Computed values

NaNpO4 (Cmmm) by DFT (r2SCAN) -> field gradient Vzz (Na) -0.47 ×10²¹ V/m², field gradient's asymmetry (Na) 0.36, quadrupole coupling size (Na) 1.17 MHz, highest NQR line (Na) 0.599 MHz, field gradient Vzz (Np) -132 ×10²¹ V/m², field gradient's asymmetry (Np) 0.58
BaFeSi3 (I4mm) by DFT (r2SCAN) -> volume 19.2 Å³/atom
LiRaPO4 (P31c) by DFT (r2SCAN) -> distance to the next valence band 0.00 eV
BiMg4Pd5 (P4/mmm) by DFT (r2SCAN) -> bulk modulus 103 GPa
BCl2Hf2 (R-3m) by r2SCAN+rVV10 -> field gradient Vzz (Hf) 4.32 ×10²¹ V/m², field gradient's asymmetry (Hf) 0.00, quadrupole coupling size (Hf) 352 MHz, highest NQR line (Hf) 75.4 MHz, field gradient Vzz (B) 0.08 ×10²¹ V/m², field gradient's asymmetry (B) 0.00
As3Fe5Sr (Cmcm) by DFT (r2SCAN) -> energy of formation -0.32 eV/atom
At2Dy2Ge (R-3m) by r2SCAN+rVV10 -> energy of formation -1.28 eV/atom
Ba2PdRh (P2_1/m) by DFT (r2SCAN) -> volume 30.8 Å³/atom
Zr3Ti3Ga2Si (P-62m) by DFT (r2SCAN) -> net moment 0.00 μB/atom
Sc2ZnIn3 (Fmmm) by DFT (r2SCAN) -> absorption of a small sphere in water (400 to 700 nm) 13 μm²/μm³, absorption of a small sphere in water (700 to 1350 nm) 5.0 μm²/μm³
AgCl6CrCs2 (P-3m1) by r2SCAN+U+rVV10 shifted to the HSE06 gap -> refractive index at long wavelengths 1.81, electronic permittivity 3.28, refractive index at 589 nm 1.85, birefringence at long wavelengths 0.031, birefringence at 589 nm 0.039, Abbe number 24
B8O (C2/m) by DFT (r2SCAN) -> mean Bader basin volume (B) 6.9 Å³, mean Bader basin volume (O) 11.2 Å³